Calculated properties

harmonic transition-state theory on rev-vdW-DF2 predicts that the reaction MoI<sub>4</sub>(a) + H(a) → MoI<sub>3</sub>(a) + HI(a) on Si-terminated (112) tetragonal MoSi<sub>2</sub> precovered to 7.3 H per nm² (lateral cell area: 1.24 nm²) (remark: this method missed its lab check on clean surfaces' barriers; the surface itself rearranges; the layer rearranges into a higher form than its reference, and a lower one may exist; it may split as it lands; only an estimate, as no saddle converged; may be too fast, as any rise to the separated fragments isn't counted) has a log₁₀(k<sub>1</sub>/s⁻¹), forward step, per site with θ = 1 for each adsorbed reactant, T = 200 °C of -8.7, a log₁₀(k<sub>1</sub>/s⁻¹), forward step, per site with θ = 1 for each adsorbed reactant, T = 300 °C of -5.0 and a log₁₀(k<sub>1</sub>/s⁻¹), forward step, per site with θ = 1 for each adsorbed reactant, T = 400 °C of -2.3.
harmonic transition-state theory on r2SCAN+rVV10//rev-vdW-DF2 predicts that AlH(CH<sub>3</sub>)Cl(ads) → AlH(CH<sub>3</sub>)(ads) + Cl(ads) on Al-terminated NiAl(100) (remark: the same calculation in rev-vdW-DF2 missed its lab check on barriers) has a log10(k<sub>1</sub>/s⁻¹), forward step, T = 200 °C of 10.8, a log10(k<sub>1</sub>/s⁻¹), forward step, T = 300 °C of 11.3, a log10(k<sub>1</sub>/s⁻¹), forward step, T = 400 °C of 11.6, a 300 °C reverse rate constant per site at unit coverages, log10(k/s⁻¹) of 8.1 and a log10 of the reactive sticking coefficient at 300 °C of 0.0.
harmonic transition-state theory on optB88-vdW//rev-vdW-DF2 predicts that the decomposition of adsorbed SiClN(C(CH<sub>3</sub>)(NCH(CH<sub>3</sub>)<sub>2</sub>))(CH(CH<sub>3</sub>)<sub>2</sub>) to adsorbed SiN(C(CH<sub>3</sub>)(NCH(CH<sub>3</sub>)<sub>2</sub>))(CH(CH<sub>3</sub>)<sub>2</sub>) and an adsorbed chlorine atom on the Co/Si-terminated (110) surface of CoSi<sub>2</sub> (remark: the same calculation in rev-vdW-DF2 missed its lab check on barriers; an earlier saddle may be higher; no saddle was found on the path) has a log10(k<sub>1</sub>/s⁻¹), forward step, T = 200 °C of 7.5, a log10(k<sub>1</sub>/s⁻¹), forward step, T = 300 °C of 8.7, a log10(k<sub>1</sub>/s⁻¹), forward step, T = 400 °C of 9.5 and a 300 °C reverse rate constant per site at unit coverages, log10(k/s⁻¹) of 4.6.
harmonic transition-state theory on optB88-vdW//rev-vdW-DF2 predicts that the reaction Al(N(CH3)2)3* → Al(N(CH3)2)2* + N(CH3)2* on Al-terminated θ-CuAl2(001) precovered with 1.1 iPr-amd per nm² (1.83 nm² cell, iPr-amd: N,N'-diisopropylacetamidinate) (remark: the same calculation in rev-vdW-DF2 missed its lab check on clean surfaces' barriers; the surface itself rearranges; may be too fast, as any rise to the separated fragments isn't counted) has a log10(k<sub>1</sub>/s⁻¹), forward step, T = 200 °C of 2.7, a log10(k<sub>1</sub>/s⁻¹), forward step, T = 300 °C of 4.6 and a log10(k<sub>1</sub>/s⁻¹), forward step, T = 400 °C of 6.0.
harmonic transition-state theory on optB88-vdW//rev-vdW-DF2 predicts that the Al(CH<sub>3</sub>CH(CH<sub>2</sub>)CH<sub>3</sub>)2(CH<sub>2</sub>CHCH<sub>2</sub>)* → Al(CH<sub>3</sub>CH(CH<sub>2</sub>)CH<sub>3</sub>)(CH<sub>2</sub>CHCH<sub>2</sub>)* + CH<sub>3</sub>CH(CH<sub>2</sub>)CH<sub>3</sub>* step on an Al-terminated Ni<sub>2</sub>Al<sub>3</sub>(10-11) slab (remark: the same calculation in rev-vdW-DF2 missed its lab check on barriers; the barrier may be too low, as DFT didn't follow the whole path) has a log10(k<sub>1</sub>/s⁻¹), forward step, T = 200 °C of 8.9, a log10(k<sub>1</sub>/s⁻¹), forward step, T = 300 °C of 9.5, a log10(k<sub>1</sub>/s⁻¹), forward step, T = 400 °C of 10.0, a 300 °C reverse rate constant per site at unit coverages, log10(k/s⁻¹) of 4.4 and a log10 of the reactive sticking coefficient at 300 °C of 0.0.
harmonic transition-state theory on rev-vdW-DF2 gives the reaction Cu(CH3C(O)CHC(CH2)O)(P(CH3)3)* → Cu(P(CH3)3)* + CH3C(O)CHC(CH2)O* on Al/Cu-terminated η2-CuAl(001) (axes b < c < a) (remark: this method missed its lab check on barriers; a bond is so stretched that an adsorbate may be little more than its pieces) a log10(k<sub>1</sub>/s⁻¹), forward step, T = 200 °C of 10.8, a log10(k<sub>1</sub>/s⁻¹), forward step, T = 300 °C of 11.1 and a log10(k<sub>1</sub>/s⁻¹), forward step, T = 400 °C of 11.3.
harmonic transition-state theory on rev-vdW-DF2 predicts that the reaction MoO(acac)2(OH)* → MoO(acac)2* + OH* on Mo(111) (acac: acetylacetonate) (remark: this method missed its lab check on barriers; close to its periodic image, so may depend on the cell's size) has a log10(k<sub>1</sub>/s⁻¹), forward step, T = 200 °C of 9.8, a log10(k<sub>1</sub>/s⁻¹), forward step, T = 300 °C of 10.5, a log10(k<sub>1</sub>/s⁻¹), forward step, T = 400 °C of 11.0 and a 300 °C reverse rate constant per site at unit coverages, log10(k/s⁻¹) of 11.1.
harmonic transition-state theory on r2SCAN+rVV10//rev-vdW-DF2 gives the loss of one H atom from adsorbed HCOOH to the Ru(0001) surface, leaving HCOO* and H*, at a C<sub>2</sub>H<sub>5</sub> precoverage of 4.9 per nm² (lateral cell area: 1.02 nm²) (remark: the same calculation in rev-vdW-DF2 missed its lab check on clean surfaces' barriers; the layer has a lower arrangement that the search missed; the search may have missed a lower arrangement of the layer) a log10(k<sub>1</sub>/s⁻¹), forward step, T = 200 °C of 11.5, a log10(k<sub>1</sub>/s⁻¹), forward step, T = 300 °C of 11.8, a log10(k<sub>1</sub>/s⁻¹), forward step, T = 400 °C of 12.0 and a 300 °C reverse rate constant per site at unit coverages, log10(k/s⁻¹) of -0.9.